Within r2SCAN+D3(BJ), PtS₂Cl₆ (space group No. 2) is found to have a maximum distance from Pt to its first-shell neighbors of 2.311 Å. MoPt (space group Pmma) (+1.5% biaxial strain in the (001) plane) was studied in r2SCAN, where its maximum distance from Pt to its first-shell neighbors equals 2.819 Å and its strain component in the direction normal to (001) equals -1.021 %. Within PBEsol, PtFe₄Ni₃ (space group No. 5) (uniaxial [100] strain of +4.5%) is found to have a maximum distance from Pt to its first-shell neighbors of 2.648 Å and a strain averaged over the two transverse directions of -1.431 %. MnFePtNi5 (space group Amm2) (+1% uniaxial strain along [100]) was studied in PBEsol, where its maximum distance from Pt to its first-shell neighbors equals 2.589 Å and its strain averaged over the two transverse directions equals -0.348 %. Na₂PtS₂ (space group No. 71) (uniaxial [010] strain of -1.6%) was studied in HSE06, where its maximum distance from Pt to its first-shell neighbors equals 2.346 Å and its strain averaged over the two transverse directions equals 0.267 %. Nb16CuPt (space group Cmmm) (+0.8% biaxial strain in the (010) plane) was studied in r2SCAN, where its maximum distance from Pt to its first-shell neighbors equals 2.833 Å and its strain component in the direction normal to (010) equals -0.965 %. Within r2SCAN, TaPt₆Pb (space group No. 38) ((100)-plane biaxial strain: +0.5%) is found to have a maximum distance from Pt to its first-shell neighbors of 3.138 Å and a strain component in the direction normal to (100) of -0.583 %. V₃RhPt₄ (space group No. 38) (under an applied pressure of 4 GPa) was studied in r2SCAN, where its maximum distance from Pt to its first-shell neighbors equals 2.794 Å and its (V − V0)/V0 equals -1.443 %. Within r2SCAN, Pt₃Si (space group No. 12) ((001)-plane biaxial strain: +0.75%) is found to have a maximum distance from Pt to its first-shell neighbors of 3.138 Å and a strain component in the direction normal to (001) of -0.946 %. HT-TiPtGe ((001)-plane biaxial strain: -1.5%) was studied in r2SCAN, where its maximum distance from Pt to its first-shell neighbors equals 3.087 Å and its strain component in the direction normal to (001) equals 1.307 %. Fe₂CoPt₂Ni₃ (space group No. 47) (uniaxial [100] strain of -1.5%) was studied in PBEsol, where its maximum distance from Pt to its first-shell neighbors equals 2.598 Å and its strain averaged over the two transverse directions equals 0.537 %. SnPt₃S₃Se₅ (space group No. 6) ((001)-plane biaxial strain: -1%) was studied in r2SCAN+D3(BJ), where its maximum distance from Pt to its first-shell neighbors equals 2.515 Å and its strain component in the direction normal to (001) equals 1.737 %.